Task: estimate the transition-state theory on ωB97M(2)//PBE0-D3(BJ) result for the gas-phase reaction AsH2(OMe) → AsH + MeOH (remark: not checked against measurements; the products need a change of spin).
Answer: log10[k∞(200 °C)/s⁻¹] -10.2, log10[k∞(300 °C)/s⁻¹] -6.0 and log10[k∞(400 °C)/s⁻¹] -3.1

Task: estimate the transition-state theory on ωB97M-V//PBE0-D3(BJ) result for the gas-phase reaction InMe2(vinyl) → InHMe2 + C2H2 (remark: not checked against measurements).
Answer: log10[k∞(200 °C)/s⁻¹] -11.1, log10[k∞(300 °C)/s⁻¹] -6.8 and log10[k∞(400 °C)/s⁻¹] -3.8

Task: estimate the transition-state theory on r2SCAN-D4//PBE0-D3(BJ) result for the gas-phase reaction La(OMe)3 → LaH(OMe)2 + HCHO (remark: not checked against measurements; the saddle lies below the separated products; a lower saddle may have been missed).
Answer: log10[k∞(200 °C)/s⁻¹] -12.3, log10[k∞(300 °C)/s⁻¹] -6.9 and log10[k∞(400 °C)/s⁻¹] -3.2

Task: estimate the transition-state theory on ωB97M(2)//PBE0-D3(BJ) result for the gas-phase reaction Sr(NEt2)2 → SrH(NEt2) + EtN=CHMe (remark: not checked against measurements; the saddle lies below the separated products).
Answer: log10[k∞(200 °C)/s⁻¹] 2.6, log10[k∞(300 °C)/s⁻¹] 4.7 and log10[k∞(400 °C)/s⁻¹] 6.0

Task: estimate the transition-state theory on ωB97M(2)//PBE0-D3(BJ) result for the gas-phase reaction Ta(NMe2)5 → TaH(NMe2)4 + MeN=CH2 (remark: not checked against measurements; the saddle lies below the separated products).
Answer: log10[k∞(200 °C)/s⁻¹] -3.7, log10[k∞(300 °C)/s⁻¹] -0.7 and log10[k∞(400 °C)/s⁻¹] 1.3

Q: What does transition-state theory on CCSD(T)//PBE0-D3(BJ) give for the gas-phase reaction Zn(NEt2)2 → ZnH(NEt2) + EtN=CHMe (remark: not checked against measurements)?
A: The log10[k∞(200 °C)/s⁻¹] is -6.2, the log10[k∞(300 °C)/s⁻¹] is -2.7 and the log10[k∞(400 °C)/s⁻¹] is -0.2.

Task: estimate the transition-state theory on PBE0-D3(BJ) result for the gas-phase reaction GeMe3(iBu) → GeHMe3 + Me2C=CH2 (remark: not checked against measurements).
Answer: log10[k∞(200 °C)/s⁻¹] -25.5, log10[k∞(300 °C)/s⁻¹] -18.8 and log10[k∞(400 °C)/s⁻¹] -14.0

Task: estimate the transition-state theory on r2SCAN-D4//PBE0-D3(BJ) result for the gas-phase reaction Ti(NiPr2)4 → TiH(NiPr2)3 + iPrN=CMe2 (remark: not checked against measurements).
Answer: log10[k∞(200 °C)/s⁻¹] -7.0, log10[k∞(300 °C)/s⁻¹] -3.4 and log10[k∞(400 °C)/s⁻¹] -0.8

Task: estimate the transition-state theory on ωB97M(2)//PBE0-D3(BJ) result for the gas-phase reaction SiH3(NHMe) → SiH2 + MeNH2 (remark: not checked against measurements).
Answer: log10[k∞(200 °C)/s⁻¹] -19.6, log10[k∞(300 °C)/s⁻¹] -13.9 and log10[k∞(400 °C)/s⁻¹] -9.8

Task: estimate the transition-state theory on ωB97M-V//PBE0-D3(BJ) result for the gas-phase reaction AlH2(vinyl) → AlH3 + C2H2 (remark: not checked against measurements; the saddle lies below the separated products).
Answer: log10[k∞(200 °C)/s⁻¹] -7.6, log10[k∞(300 °C)/s⁻¹] -3.9 and log10[k∞(400 °C)/s⁻¹] -1.4

Task: estimate the transition-state theory on PBE0-D3(BJ) result for the gas-phase reaction SbH2(OH) → SbH + H2O (remark: not checked against measurements; the products need a change of spin).
Answer: log10[k∞(200 °C)/s⁻¹] -8.4, log10[k∞(300 °C)/s⁻¹] -4.6 and log10[k∞(400 °C)/s⁻¹] -1.9

Task: estimate the transition-state theory on ωB97M-V//PBE0-D3(BJ) result for the gas-phase reaction Zr(MeCp)2Me(OMe) → Zr(MeCp)2HMe + HCHO (remark: not checked against measurements; the saddle lies below the separated products).
Answer: log10[k∞(200 °C)/s⁻¹] -13.2, log10[k∞(300 °C)/s⁻¹] -8.7 and log10[k∞(400 °C)/s⁻¹] -5.6